At the TPSS level, Ag2B2SSe3 in P1, triclinic (remark: doubtful: it includes the strain energy of another functional's geometry) shows a formation energy of -0.07 eV/atom.

According to r²SCAN, TiIr4Al5 in P4/mmm has a formation energy of -0.92 eV/atom.

At the r²SCAN level, ZrPd4Al3 in R-3m, rhombohedral (remark: doubtful: it includes the strain energy of another functional's geometry) shows a formation energy of -0.83 eV/atom.

At the HSE06+D3(BJ) level, Hf2TaS4Se2 in C2/m, monoclinic (remark: doubtful: it includes the strain energy of another functional's geometry) shows a formation energy of -1.49 eV/atom.

At the HSE level, CaCu2Al2 in P4/nmm (remark: doubtful: it includes the strain energy of another functional's geometry) shows a formation energy of -0.24 eV/atom.

According to r²SCAN, Ag7AuCuSn2 in Cm, monoclinic has a formation energy of 0.03 eV/atom.

According to PET-OMAD-S (machine-learned potential), a 2D form of Hf3Ti2S4Se6 in Cm, monoclinic (1 layer) (remark: doubtful: it includes the strain energy of another functional's geometry) has a formation energy of -1.32 eV/atom.

At the GGA-PBEsol level, CsKPdH2 in I4mm, tetragonal shows a formation energy of -0.22 eV/atom.

At the GGA-PBEsol level, Ti8Ga4CN3 in P-3m1, trigonal shows a formation energy of -1.23 eV/atom.

At the HSE level, SrCaAg3 in Cmcm, orthorhombic (remark: doubtful: it includes the strain energy of another functional's geometry) shows a formation energy of -0.26 eV/atom.

At the MACE-MPA-0 (machine-learned potential) level, CsMnBiCl6 in P312, trigonal shows a formation energy of -1.44 eV/atom.

At the MACE-MPA-0 (machine-learned potential) level, MgPt4Ni3Pd in Fmm2, orthorhombic shows a formation energy of -0.21 eV/atom.

At the HSE06+D3(BJ) level, AlGaSn2Te2 in P2/m, monoclinic shows a formation energy of -0.20 eV/atom.

At the HSE level, Ti5Te in Cmmm, orthorhombic (remark: doubtful: it includes the strain energy of another functional's geometry) shows a formation energy of -0.23 eV/atom.

According to GGA-PBEsol, InAl2Sb3 in Imm2 has a formation energy of -0.10 eV/atom.

At the GGA-PBEsol level, Fe2Ni in Pnma, orthorhombic shows a formation energy of 0.03 eV/atom.

According to vdW-DF3-opt1, Hf2Nb2SeS3Te4 in P1, triclinic (remark: doubtful: it includes the strain energy of another functional's geometry) has a formation energy of -0.97 eV/atom.

Measurements on MgSiO3 (enstatite, Pbca) find a formation enthalpy of -1550 kJ/mol (298 K). At the SevenNet-0 (machine-learned potential) level, MgSiO3 post-perovskite in Cmcm shows a formation energy of -2.59 eV/atom.

At the MS1 level, Ta2NbC3 in P-3m1, trigonal (remark: doubtful: it includes the strain energy of another functional's geometry) shows a formation energy of -0.52 eV/atom.

According to DFT-LDA, Rb2NbO3F in I4mm, tetragonal (remark: doubtful: it includes the strain energy of another functional's geometry) has a formation energy of -2.95 eV/atom.

At the HSE level, ScHfIrCu in F-43m, cubic (remark: doubtful: it includes the strain energy of another functional's geometry) shows a formation energy of -0.73 eV/atom.

At the GGA-PBEsol level, Ti4VGe3 in I4/mcm, tetragonal shows a formation energy of -0.71 eV/atom.

At the optPBE-vdW level, Cu2SnSSe2 in Cmc2_1, orthorhombic (remark: doubtful: it includes the strain energy of another functional's geometry) shows a formation energy of -0.30 eV/atom.

At the DFT-LDA level, Sn3S4Se2 in C2/m, monoclinic (remark: doubtful: it includes the strain energy of another functional's geometry) shows a formation energy of -0.48 eV/atom.